Task: estimate the r2SCAN meta-GGA result for MgBeO₂ [Pna2₁].
Answer: ε(0) 7.2

Q: What does r²SCAN and r²SCAN+rVV10 give for BaAgAuGeSe4 [C2]?
A: The ε(0) is 12.5.

Q: What does r2SCAN meta-GGA give for Ba₂BiSbO₆ [R3̄]?
A: The ε(0) is 30.7.

Q: What does r2SCAN meta-GGA give for Y₂ZnS₄ [Pnma]?
A: The ε(0) is 13.0.

Task: estimate the r²SCAN+U+rVV10 and HSE06 result for FeNF₂ [C2/m].
Answer: ε(0) 3.5

Task: estimate the r2SCAN meta-GGA result for SrLa₂WO₇ [P2₁/c].
Answer: ε(0) 25.6

Task: estimate the r²SCAN+U and HSE06 result for Cu₂NiO₄ [C2/c].
Answer: ε(0) 13.0

Q: What does r²SCAN and HSE06 give for Ca₂YRuO₆ [P2₁/c]?
A: The ε(0) is 22.4.